According to MACE-MPA-0 (machine-learned potential), a neutral N vacancy defect (Vac_N) in HfN2Ti in I41/amd (32-atom supercell, referenced to the pure elements) has a defect formation energy of 3.00 eV.